Calculated properties

## hexagonal Al7Th6CsGe2Si9 (P-6m2)
BEEF-vdW results
magnetic moment: 0.00 μB/atom

## monoclinic PtCu6O8 (C2/m)
r²SCAN results
bulk modulus: 73 GPa

## tetragonal Re3W2 (P42/mnm)
r²SCAN results
formation energy: 0.03 eV/atom

## orthorhombic AlSc22GdTe12S24 (Pmm2)
r²SCAN+rVV10 results
remark: the magnetic order is undecided
largest atomic moment: 6.95 μB
magnetisation: 0.05 T
lead of parallel spins over the best other order: 0.0 meV per magnetic atom

## triclinic Al4Zn7Cd3Se15 (P1)
r²SCAN results
formation energy: -0.85 eV/atom

## tetragonal Hf2Y9N13 (P4/mmm)
r²SCAN results
formation energy: -1.71 eV/atom

## tetragonal Tb2CaS4 (I-42d)
r²SCAN results
volume: 21.1 Å³/atom

## tetragonal ordered Mg0.25Hg0.75S (I-42m)
a fit to the RPA's screening (on r²SCAN's bands) results
inverse range of the screening: 1.20 Å⁻¹

## rhombohedral ordered Cd0.9375Zn0.0625Se0.9375S1.0625 (R3)
r²SCAN results
formation energy: -0.46 eV/atom

## monoclinic Na2HfNbSi2O12P (Cc)
r²SCAN results
magnetic moment: 0.00 μB/atom

## Sc2ZrB5 (Cmcm)
r²SCAN results
volume: 10.9 Å³/atom

## trigonal Os2ZnBa3O9 (P-3m1)
r²SCAN results
largest atomic moment: 1.15 μB
magnetisation: 0.00 T
lead of parallel spins over the best other order: -259 meV per magnetic atom

## monoclinic In2Lu4Se7 (P21/m)
r²SCAN+rVV10 results
magnetic moment: 0.00 μB/atom

## monoclinic Mn5V3Si16 (P21/m)
r²SCAN results
formation energy: -0.29 eV/atom

## monoclinic Nb35MnN18 (Cm)
GGA-PBEsol results
largest atomic moment: 2.21 μB
magnetisation: 0.00 T
size of the spin polarisation at Fermi level: 0.00 %
lead of parallel spins over the best other order: -8 meV per magnetic atom

## La8PdTa6MoO32 (P1)
r²SCANh results
volume: 13.5 Å³/atom

## monoclinic Cd4GeS6 (cadmium thiogermanate) (Cc)
the study of doping limits (r²SCAN, against HSE06's band edges) results
p-type doping limit above the valence-band top: 0.83 eV
n-type doping limit below the conduction-band bottom: -0.09 eV

## Li2Mg2HfO5 (C2/m)
r²SCAN results
magnetic moment: 0.00 μB/atom

## rhombohedral ordered Sn0.5Ge0.5Te (R3m)
r²SCAN results
volume: 30.5 Å³/atom

## orthorhombic Cd2HgK2Te4 (Ibam)
r²SCAN results
density: 5.18 g/cm³
energy above competing phases: 29 meV/atom
cohesive energy: 2.22 eV/atom

## PbCu2O2 (C2/c), (11-2) surface
r²SCAN results
surface energy: 0.48 J/m2

## triclinic Al3ZnMg8Ag4Te16 (P1)
r²SCAN results
magnetic moment: 0.00 μB/atom

## trigonal Au2Hf5B8 (P-3m1)
GGA-PBEsol results
bulk modulus: 216 GPa

## Fe3Al2CO2 (P-3m1)
r²SCAN results
shear modulus: 51 GPa
Young's modulus: 140 GPa